Calculated properties

Li4CoO2F3 (R-3m) / r²SCAN+rVV10 / mass per unit volume 3.72 g cm⁻³ / energy above the convex hull of competing phases 1 meV per atom / cohesive energy (E_coh) 4.62 eV/atom
Rb₂MnPdF₆ (Fm3̄m) / r²SCAN+U / mass per unit volume 4.70 g cm⁻³
C₅H₇S₂Cl (Pnma) / r²SCAN+D4 / ΔHf -0.13 eV/atom
SbXeF9 (P1) / r2SCAN / mass per unit volume 3.96 g cm⁻³ / energy above the convex hull of competing phases 48 meV per atom / cohesive energy (E_coh) 2.57 eV/atom; vs expt.: SbXeF9 (monoclinic, P21/c): density 3.92 g/cm³